Calculated properties

TiTaSbO₆ (No. 2), (1̄12) surface | r²SCAN | surface energy 0.78 J m-2
BePbP2 (I-42d), (112) surface | r²SCAN | surface energy 0.63 J m-2
EuZn₅ (No. 191), (213̄2) surface | r²SCAN+rVV10 | surface energy 1.33 J m-2
Ba₄GeAs₄ (No. 218), (210) surface | r²SCAN (remark: may be polar) | surface energy 0.59 J m-2
Sc₃Cu₂Ga (No. 164), (011̄4) surface | r²SCAN+rVV10 | surface energy 1.58 J m-2
Ba₄Sn₁₁NbO₁₆ (No. 6), (001) surface | r²SCAN (remark: may be polar) | surface energy 0.42 J m-2
Zr₂Al (No. 140), (111) surface | r²SCAN | surface energy 1.86 J m-2
Fe₅Si₂B (No. 140), (100) surface | r²SCAN | surface energy 2.37 J m-2
ZrNi2Rh (Cmcm), (100) surface | r²SCAN | surface energy 2.32 J m-2
ordered ZnHf₀.₁₂₅Ti₀.₈₇₅F₆ (No. 148), (011̄2) surface | r²SCAN | surface energy 0.35 J m-2
Sc₁₅Mo₈ReO₄₈ (No. 42), (100) surface | r²SCAN | surface energy 1.03 J m-2
BaLa2O2 (P-3m1), (0001) surface | r²SCAN | surface energy 0.42 J m-2
GdTa3O9 (P21/m), (102) surface | r²SCAN | surface energy 1.05 J m-2
La₄Cu₃Si (No. 25), (001) surface | r²SCAN | surface energy 0.58 J m-2
CaPtCd₂ (No. 63), (001) surface | r²SCAN | surface energy 0.89 J m-2
Hf4ZrC4 (Cm), (201) surface | r²SCAN | surface energy 2.41 J m-2
ordered Cu₂Hg₀.₆Cd₀.₄SnS₄ (No. 5), (001) surface | r²SCAN | surface energy 0.44 J m-2
Mg8Ga16Si8As31P (Cm), (221) surface | r²SCAN | surface energy 0.73 J m-2
Zr₅ZnSb₃ (No. 193), (112̄2) surface | r²SCAN | surface energy 1.47 J m-2
Bi₇AuGe₈Te₂₀ (No. 8), (112) surface | r²SCAN+rVV10 | surface energy 0.37 J m-2
MnIn₃Al₈Sb₁₂ (No. 1), (13̄2) surface | r²SCAN+rVV10 | surface energy 0.70 J m-2
Mn₃Sn₂ (No. 62), (001) surface | r²SCAN | surface energy 0.95 J m-2
Zr₅Hg₃ (No. 140), (111) surface | r²SCAN | surface energy 1.55 J m-2
Hf14ZrWO32 (P1), (10-2) surface | r²SCAN | surface energy 1.58 J m-2